Computed values

r2SCAN meta-GGA predicts that the (001) tetragonal Y₂Sc₂Ga₂O surface in I4/mmm has a specific surface energy of 0.88 J/m^2.